Formula	Space group	Case	observed	Theory	Remark	Result
AlTiAs2	P3m1	-	-	r2SCAN+rVV10	-	calculated band gap 0.00 eV
Mg2CoSe3	Pmn21	-	-	r2SCAN+rVV10	-	atomic volume 20.5 Å^3/atom
Ti2NiLa4N7	I4mm	-	-	DFT-r2SCAN	-	formation energy -1.49 eV per atom
MnNiS2	P3m1	-	-	r2SCAN+rVV10	-	largest local moment 3.96 μB; spontaneous magnetization 0.00 T
TiAsTe	Immm	-	-	r2SCAN+rVV10	-	bulk modulus K 92 GPa
SmHoMn2Fe2Ge2C2	Cm	-	-	DFT-r2SCAN	-	ρ_calc 7.96 g/cm³; signed distance to the hull of all other phases (positive above) 58 meV atom⁻¹; total DOS at the Fermi energy 0.36 per eV per atom
MgLi6Se4	P-42m	-	-	DFT-r2SCAN	-	atomic volume 19.6 Å^3/atom
GaCuNiSc (110)	F-43m	spin-paired calculation	-	DFT-r2SCAN	-	work function φ 3.79 eV
Mn2Ti3H2	I4/mmm	-	-	DFT-r2SCAN	-	largest local moment 2.55 μB; spontaneous magnetization 0.27 T; magnitude of the spin polarisation P at the Fermi energy 42 %
Cu2As2O7	C2/m	-	-	r2SCAN+U	-	net magnetization 0.00 μB/atom
Bi2MnSnS6	P21/c	-	-	r2SCAN+rVV10	-	ρ_calc 5.68 g/cm³; signed distance to the hull of all other phases (positive above) 14 meV atom⁻¹; crystal binding energy relative to isolated atoms 3.64 eV per atom
ZrCu4O4	R-3m	-	-	DFT-r2SCAN	-	ρ_calc 6.45 g/cm³; signed distance to the hull of all other phases (positive above) 288 meV atom⁻¹; crystal binding energy relative to isolated atoms 4.93 eV per atom; total DOS at the Fermi energy 0.16 per eV per atom
RuBiO3F	Cc	-	-	DFT-r2SCAN	-	atomic volume 13.0 Å^3/atom
Co2NdLa	R3m	-	-	DFT-r2SCAN	4f moments left out	net magnetization 0.00 μB/atom
CrAlO2	R-3m	-	-	DFT-r2SCAN	-	atomic volume 10.4 Å^3/atom
TiVO4	Cmmm	-	-	r2SCAN+U	-	formation energy -2.86 eV per atom
SnMn3C	Pm-3m	-	saturation moment per atom = 0.42 μB (perovskite, ferromagnetic, per Mn atom)	DFT-r2SCAN	-	net magnetization 0.00 μB/atom
FeMo2Ti	F-43m	-	-	DFT-r2SCAN	-	largest local moment 2.11 μB; spontaneous magnetization 0.00 T; magnitude of the spin polarisation P at the Fermi energy 0.00 %; E(lowest non-FM order) − E(FM) -4 meV per magnetic atom
Au2(O2)F6	P-1	-	-	r2SCAN+rVV10	-	atomic volume 14.3 Å^3/atom
CuMoSi2	C2/m	-	-	DFT-r2SCAN	-	formation energy -0.33 eV per atom
HfLiRbTeO6	R3	-	-	DFT-HSE06	-	calculated band gap 4.51 eV
Bi3Ga4As (110)	P-43m	-	-	r2SCAN+rVV10	-	γ_surf 0.54 J/m²
V2CuO4	C2/c	-	-	r2SCAN+U	-	shear modulus 61 GPa; Young's modulus 163 GPa
ZrCaO	P-3m1	-	-	DFT-r2SCAN	the magnetic order is undecided	largest local moment 0.04 μB; spontaneous magnetization 0.04 T; magnitude of the spin polarisation P at the Fermi energy 62 %